First-principles data

| formula | space group | system | theory | result |
|---|---|---|---|---|
| BaHfN2 | P4/nmm | - | PBEsol | lowest zone-center optical phonon frequency (negative if imaginary) 66.21 cm-1; Tr(κL)/3 at 300 K 5.660 W/(m K); in-plane (⊥ c) lattice thermal conductivity at 300 K 6.511 W/(m K); κL,c(300 K) 3.957 W/(m K); Tr(κL)/3 at 300 K with zero isotopic mass variance 5.679 W/(m K) |
| Sc2PBi | P63/mmc | under biaxial strain of +1.5% in the (11-20) plane, other dimensions fixed | r2SCAN | lowest zone-center optical phonon frequency (negative if imaginary) 54.97 cm-1 |